| crystal | symmetry | case | method | remark | formation energy [eV] |
|---|---|---|---|---|---|
| Zr₆TiBi₂ | #157 | neutral Bi vacancy (VBi), pure-element reservoirs, 27-atom supercell | DFT-r2SCAN | - | 3.43 |
| Hf₄SSe₃Te₄ | #6 | neutral Hf vacancy (VHf) (site 1 of 4), pure-element reservoirs, 24-atom supercell | DFT-r2SCAN | doubtful: it includes the strain energy of another functional's geometry | 4.87 |
| WTiSiGe3 | C2 | neutral Si-on-Ge antisite (next to 7 Ge, 2 Si, 2 Ti and 3 W), 36-atom cell, from the pure elements | DFT-PBEsol | - | -0.39 |
| PbBi₂S₄ | #166 | neutral Bi self-interstitial (Biᵢ), pure-element reservoirs, 28-atom supercell | PET-OMat-S (machine-learned potential) | doubtful: it includes the strain energy of another functional's geometry | 2.46 |